Within PBEsol, interstitial H at the Σ5 (310)[001] symmetric tilt grain boundary in rock-salt TiN (one solute atom per 0.57 nm²) (remark: not checked against measurements) is found to have a Rice-Wang embrittlement energy per solute atom, signed negative for embrittlers and positive for cohesion enhancers, solute at its lowest-energy site on either fracture surface of -0.55 eV. Within r²SCAN, Sb on the Si site at the tetragonal MoSi2(110)/N-terminated wurtzite AlN(000-1) coincidence interface (area per solute 0.71 nm², supercell with 4:9 surface cells, rotation angle 0.1°, in-plane strains in AlN of -2.8% and -3.1%) (remark: this method missed its lab check; an idealized interface, with no sites tried inside the AlN; may depend strongly on the coverage; the conductor would break within itself first; the fracture surfaces are metastable; includes a transfer of charge that parted faces wouldn't have) is found to have a Rice-Wang strengthening energy per solute atom (positive = strengthening, negative = embrittling), solute remaining on the AlN surface of -4.08 eV and a change in work of separation per unit area, solute on the AlN fracture surface of -0.92 J m⁻². substitutional Sn at the Co site of the coincident-site heterointerface between Si-terminated CoSi2(111) and a two-layer graphene stack (solute coverage of one atom per 1.10 nm², surface unit cells matched 3:7, relative rotation 10.9°, 0.1% and 0.1% strain on graphene) was studied in r2SCAN+rVV10 (remark: the same calculation in r2SCAN missed its lab check; an idealized interface, with no sites tried inside the graphene), where its Rice-Wang strengthening energy per solute atom (positive = strengthening, negative = embrittling), solute remaining on the CoSi2 surface equals -0.32 eV and its change in work of separation per unit area, solute on the CoSi2 fracture surface equals -0.05 J m⁻². Within r²SCAN, H at the coincidence interface of Cu(111) with W(110) (one solute atom per 1.11 nm², matched at 10:8 surface cells, rotated by 5.3°, W strained by -0.3% and -2.3%) (remark: this method missed its lab check; an idealized interface, with no sites tried inside the W; the conductor would break within itself first) is found to have a Rice-Wang ΔW_sep per solute, solute retained on the cleaved W surface (< 0 embrittling) of -0.91 eV and a ΔW_sep (solute on the W fracture surface) of -0.13 J m⁻². Within r²SCAN, W(Cu) Σ3 (111)/[1-10] symmetric tilt grain boundary, bcc W host with Cu at the boundary (area per solute atom of 0.70 nm²) (remark: only its sign was checked against measurements) is found to have a Rice-Wang embrittlement energy per solute atom, signed negative for embrittlers and positive for cohesion enhancers, solute at its lowest-energy site on either fracture surface of -0.50 eV and a work of separation with solute minus that without, per area (solute at the most stable site of either fracture surface) of -0.12 J m⁻². Within RPBE, Bi at the Σ13 symmetric tilt grain boundary of bcc Mo with boundary plane (431) and tilt axis [-111] (area per solute atom of 1.01 nm²) (remark: only its sign in r2SCAN was checked against measurements) is found to have a Rice-Wang embrittlement energy per solute atom, signed negative for embrittlers and positive for cohesion enhancers, solute at its lowest-energy site on either fracture surface of -3.16 eV. Within PBEsol, Si-site Al at the commensurate MoSi2(110)/TaN(0001) heterointerface, with tetragonal MoSi2 and Ta-terminated TaN of WC type (area per solute 0.71 nm², supercell with 4:9 surface cells, rotation angle 0.1°, in-plane strains in TaN of 2.8% and 2.5%) (remark: the same calculation in r2SCAN missed its lab check; an idealized interface, with no sites tried inside the TaN; the conductor would break within itself first) is found to have a Rice-Wang strengthening energy per solute atom (positive = strengthening, negative = embrittling), solute remaining on the MoSi2 surface of -0.04 eV. W at the Mo(110)/bilayer graphene coincidence interface (solute coverage of one atom per 1.12 nm², surface unit cells matched 16:22, relative rotation 6.2°, -0.1% and -2.6% strain on graphene) was studied in rev-vdW-DF2 (remark: the same calculation in r2SCAN missed its lab check; an idealized interface, with no sites tried inside the graphene), where its Rice-Wang work-of-separation change ΔW_sep per segregated atom ending up on the exposed graphene (positive if strengthening) equals 8.10 eV. Within RPBE, Co substituting for Mo at the coincidence interface of tetragonal MoSi2(110) with β-Si3N4(0001) (one solute atom per 0.53 nm², matched at 3:1 surface cells, rotated by 29.9°, Si3N4 strained by 3.1% and 2.8%) (remark: the same calculation in r2SCAN missed its lab check; an idealized interface, with no sites tried inside the Si3N4; the fracture surfaces are metastable; includes a transfer of charge that parted faces wouldn't have) is found to have a Rice-Wang strengthening energy per solute atom (positive = strengthening, negative = embrittling), solute remaining on the Si3N4 surface of 3.36 eV. Within RPBE, Hf solute atom at the [1-10]-axis Σ11 symmetric tilt CSL boundary on the (113) plane of fcc Cu (area per solute atom of 0.85 nm²) (remark: only its sign in r2SCAN was checked against measurements) is found to have a Rice-Wang embrittlement energy per solute atom, signed negative for embrittlers and positive for cohesion enhancers, solute not redistributed after cleavage of 0.80 eV. substitutional Ag (for Cu) at the Al-terminated θ-CuAl2 (001) ‖ TiN (001) coincidence-site interface (area per solute 0.72 nm², supercell with 1:4 surface cells, rotation angle 0°, in-plane strains in TiN of 0.3% and 0.3%) was studied in r²SCAN (remark: this method missed its lab check; an idealized interface, with no sites tried inside the TiN), where its Rice-Wang strengthening energy per solute atom (positive = strengthening, negative = embrittling), solute remaining on the CuAl2 surface equals -0.19 eV and its change in work of separation per unit area, solute on the CuAl2 fracture surface equals -0.04 J m⁻². Within RPBE, an F interstitial at the coincidence-lattice interface between Al3Sc(111) and N-terminated wurtzite AlN(000-1) (area per solute 1.16 nm², supercell with 4:13 surface cells, rotation angle 13.9°, in-plane strains in AlN of 3.2% and 3.2%) (remark: the same calculation in r2SCAN missed its lab check; an idealized interface, with no sites tried inside the AlN; the conductor would break within itself first; the fracture surfaces are metastable; includes a transfer of charge that parted faces wouldn't have) is found to have a Rice-Wang strengthening energy per solute atom (positive = strengthening, negative = embrittling), solute remaining on the AlN surface of 1.14 eV. Ru segregated to the coincidence interface between Rh(111) and N-terminated wurtzite AlN(000-1) (area per solute 0.75 nm², supercell with 4:3 surface cells, rotation angle 30°, in-plane strains in AlN of -0.1% and -0.1%) was studied in RPBE (remark: the same calculation in r2SCAN missed its lab check; an idealized interface, with no sites tried inside the AlN; includes a transfer of charge that parted faces wouldn't have), where its Rice-Wang strengthening energy per solute atom (positive = strengthening, negative = embrittling), solute remaining on the AlN surface equals 0.31 eV. Within PBEsol, C at the coincidence interface of Ru(0001) with N-terminated wurtzite AlN(000-1) (one solute atom per 0.76 nm², matched at 4:3 surface cells, rotated by 30°, AlN strained by 0.5% and 0.5%) (remark: the same calculation in r2SCAN missed its lab check; an idealized interface, with no sites tried inside the AlN; includes a transfer of charge that parted faces wouldn't have) is found to have a Rice-Wang strengthening energy per solute atom (positive = strengthening, negative = embrittling), solute remaining on the AlN surface of -3.04 eV. Within RPBE, interstitial boron at the (011) twin boundary in NiSi (MnP structure type) (area per solute atom of 0.66 nm²) (remark: not checked against measurements) is found to have a Rice-Wang embrittlement energy per solute atom, signed negative for embrittlers and positive for cohesion enhancers, solute at its lowest-energy site on either fracture surface of -1.00 eV. Ru substituting for Si at the coincidence interface of C54 TiSi2(001) with Si-terminated 3C-SiC(111) (one solute atom per 0.59 nm², matched at 3:7 surface cells, rotated by 10.7°, SiC strained by 1.6% and 1%, with a the shortest axis and c the longest) was studied in PBEsol (remark: the same calculation in r2SCAN missed its lab check; an idealized interface, with no sites tried inside the SiC; may depend strongly on the coverage), where its Rice-Wang strengthening energy per solute atom (positive = strengthening, negative = embrittling), solute remaining on the TiSi2 surface equals 0.90 eV.